First-principles data

crystal, space group, case, method, lattice thermal conductivity [W/(m K)], isotopically pure lattice thermal conductivity [W/(m K)], lattice thermal conductivity in 100 nm grains [W/(m K)], lattice thermal diffusivity [mm²/s], isochoric heat capacity [MJ/(m³ K)], heat capacity weighted anharmonic linewidth percent of frequency
Fe1 Ge1 Mn1 Ta1, F-43m, evaluated at temperature T = 300 K, r2SCAN, 21, 23, 13, 7.0, 2.97, 0.36